Computed values

Calculations on Li₂ZrWO₆ [R3, no. 146] with PBE yield a formation energy of -2.55 eV/atom.
Calculations on BaSrCoF₆ [Aea2, no. 41] with PBE+U yield a formation energy of -3.56 eV/atom.
With PBEsol, we obtain for InGaO₃ [P6₃/mmc, no. 194] a formation energy of -1.83 eV/atom.
With MACE-MPA-0 (machine-learned potential), we obtain for HfTi2O6 [P-3m1] a formation energy of -3.17 eV/atom.